Simulation summary

* Ca3C3Te [P-6m2]: r²SCAN shifted to the HSE06 gap ordinary refractive index at 589 nm 2.44, index of refraction along c at a wavelength of 589 nm 3.38
* rubidium hexafluorocobaltate(III) (Rb3CoF6) [C2/m]: r²SCAN+U 4p-projected electron count per Rb site in the occupied bands 6.0, VBM-referenced center of mass of the occupied Rb 4p partial DOS -7.83 eV, 3d-projected electron count per Co site in the occupied bands 6.6, VBM-referenced center of mass of the occupied Co 3d partial DOS -4.16 eV, 2p-projected electron count per F site in the occupied bands 5.8, VBM-referenced center of mass of the occupied F 2p partial DOS -1.79 eV
* Mg6ZrBi [Amm2]: DFT (r2SCAN) (remark: metallic, and in good metals electrons carry most of the heat) Pugh's ductility index (B/G) 1.92, longitudinal sound velocity 4.52 km/s, transverse sound velocity 2.51 km/s, vm 2.79 km/s, Debye characteristic temperature 292 K, κph,min 0.66 W/m-K
* Na2MgHfTe4 [P2/m]: hybrid DFT (HSE06) theoretical smallest direct gap 0.89 eV, theoretical band-gap energy (incl. SOC) 0.58 eV, theoretical lowest direct bandgap including spin-orbit interaction 0.58 eV
* Hf3AuC [Pm-3m]: DFT (r2SCAN) mean Bader charge on hafnium atoms 1.63 e, mean Bader charge on gold atoms -2.45 e, mean Bader charge on carbon atoms -2.43 e
* CuSn(BO3)2 [P-1]: r²SCAN shifted to the HSE06 gap refractive index n (λ → ∞) 1.80, electronic contribution to the dielectric constant 3.23, refractive index at a wavelength of 589 nm 1.82, zero-frequency electronic birefringence Δn(0) 0.135, birefringence (λ = 589 nm) 0.148, νd 48
* La8NiCu2 [C2/m]: DFT (r2SCAN) imaginary dielectric function ε2 (interband only) at 3 eV 10, imaginary dielectric function ε2 (interband only) at 5 eV 4.9
* Y4Au2In5 [P2/m]: DFT (r2SCAN) CIE L* 78, redness (a*) 0.00, b* (CIELAB color) 3, C* value in CIELAB color space 3